First-principles data

According to PET-OMat-S (machine-learned potential), Pt4AgLiIn2 (P4/mmm) has a lowest ω$_{opt}$(Γ) (< 0 if imaginary) of 61.91 cm^-1.

According to PBEsol, hexagonal ZrN (zirconium(III) nitride) (P6$_{3}$/mmc) has a lowest ω$_{opt}$(Γ) (< 0 if imaginary) of 125.6 cm^-1.

At the PBEsol level, trigonal Mg1 S1 Se1 Zn1 (P3m1) (biaxial ε$_{∥}$ = +1.2%, (0001) plane) shows a lowest ω$_{opt}$(Γ) (< 0 if imaginary) of 68.83 cm^-1, a mean high-frequency relative permittivity of 5.540 and a long-wavelength refractive index n$_{∞}$ averaged over polarisation directions of 2.354.

At the AM05 level, L12 AuCu$_{3}$ (+2% [001] uniaxial strain) shows a lowest ω$_{opt}$(Γ) (< 0 if imaginary) of 112.1 cm^-1.

According to PBE, HgZnSe2 (P3m1) has a lowest ω$_{opt}$(Γ) (< 0 if imaginary) of 31.47 cm^-1.

At the PBEsol+D3 level, 3C-carborundum (F-43m) (biaxial ε$_{∥}$ = +1%, (001) plane) shows a lowest ω$_{opt}$(Γ) (< 0 if imaginary) of 798.8 cm^-1.

According to rVV10, trigonal Ga4 S2 Se1 Te1 (P3m1) (biaxial ε$_{∥}$ = +1.5%, (0001) plane) has a lowest ω$_{opt}$(Γ) (< 0 if imaginary) of 21.19 cm^-1.

At the MACE-MPA-0 (machine-learned potential) level, HfMoN2 (P-3m1) shows a lowest ω$_{opt}$(Γ) (< 0 if imaginary) of 115.8 cm^-1.

At the GFN1-xTB (tight binding) level, trigonal ordered Ge$_{0.75}$Si$_{0.25}$ (P-3m1) (biaxial ε$_{∥}$ = +2%, (11-20) plane) shows a lowest ω$_{opt}$(Γ) (< 0 if imaginary) of 44.52 cm^-1.

According to PET-OMAD-S (machine-learned potential), HfSiO4 (Cmmm) has a lowest ω$_{opt}$(Γ) (< 0 if imaginary) of 141.1 cm^-1.

According to PBEsol, orthorhombic Si2 Ta1 Ti1 (Cmmm) (biaxial ε$_{∥}$ = -1%, (001) plane) has a lowest ω$_{opt}$(Γ) (< 0 if imaginary) of 28.93 cm^-1.

According to LDA, tetragonal SnS (stannous sulfide) (P4/nmm) has a lowest ω$_{opt}$(Γ) (< 0 if imaginary) of 63.47 cm^-1.

At the PBE level, wurtzite indium monoarsenide ((0001) biaxial strain, ε$_{∥}$ = -4.5%, ε$_{⊥}$ = 0) shows a lowest ω$_{opt}$(Γ) (< 0 if imaginary) of 33.89 cm^-1.

According to MACE-MPA-0 (machine-learned potential), rhombohedral Au1 Ga1 Se2 (R3m) has a lowest ω$_{opt}$(Γ) (< 0 if imaginary) of 38.66 cm^-1.

According to GFN1-xTB (tight binding), cubic ordered Si$_{0.125}$Ge$_{0.875}$ (P-43m) (biaxial ε$_{∥}$ = -1.6%, (111) plane) has a lowest ω$_{opt}$(Γ) (< 0 if imaginary) of 54.66 cm^-1.

At the SevenNet-l3i5 (machine-learned potential) level, PdNi3Si4 (Pm) shows a lowest ω$_{opt}$(Γ) (< 0 if imaginary) of 104.6 cm^-1.

At the MACE-MPA-0 (machine-learned potential) level, HfVTiN3 (P3m1) shows a lowest ω$_{opt}$(Γ) (< 0 if imaginary) of 107.5 cm^-1.

At the PBEsol level, tetragonal Mn2 Si2 Th1 (I4/mmm) (remark: not the ground state) shows a lowest ω$_{opt}$(Γ) (< 0 if imaginary) of 141.3 cm^-1.

At the PBE level, tetragonal Cr1 Mo1 Ni2 (P4/mmm) (remark: doubtful) shows a lowest ω$_{opt}$(Γ) (< 0 if imaginary) of 134.7 cm^-1.

At the SevenNet-l3i5 (machine-learned potential) level, tetragonal Na1 Nb1 O6 Sb2 (P4mm) shows a lowest ω$_{opt}$(Γ) (< 0 if imaginary) of -155.5 cm^-1.

At the MACE-MPA-0 (machine-learned potential) level, Ga3Al2N2As3 (R3m) shows a lowest ω$_{opt}$(Γ) (< 0 if imaginary) of 43.19 cm^-1.

According to PBE, trigonal Pb2 Se1 Sn1 Te2 (P-3m1) has a lowest ω$_{opt}$(Γ) (< 0 if imaginary) of 12.65 cm^-1.

At the r2SCAN level, stishovite (silicon(IV) oxide) (+2.4% [110] uniaxial strain) shows a lowest ω$_{opt}$(Γ) (< 0 if imaginary) of 234.9 cm^-1 and a mean high-frequency relative permittivity of 3.268. Experimentally, unstrained SiO2 (amorphous) has an electronic permittivity of 2.25.

At the MACE-MPA-0+D3(BJ) (machine-learned potential) level, cubic La$_{2}$Si$_{2}$O$_{7}$ (lanthanum pyrosilicate) (Fd-3m) (-2.4% [001] uniaxial strain) shows a lowest ω$_{opt}$(Γ) (< 0 if imaginary) of 49.35 cm^-1.